DFT results

According to r2SCAN+rVV10, antimony(III) fluoride in Pnma, orthorhombic has a rigidity modulus of 13.2 GPa, an elastic modulus (E) of 33.0 GPa, a Poisson coefficient of 0.25, a density of 4.87 g/cm3, a bulk modulus of elasticity of 20.7 GPa and an A^U of 0.39. Measurements on SbF3 (orthorhombic, Ama2) find a density of 4.379 g/cm³ (294 K).
According to r2SCAN+rVV10 shifted to the HSE06 gap, BaHfSe3 in P-1, triclinic has a refractive index na at 589 nm of 1.73, a n (λ = 589 nm, E at 59° to b) of 2.81 and a n (λ = 589 nm, E at 30° to c) of 2.83.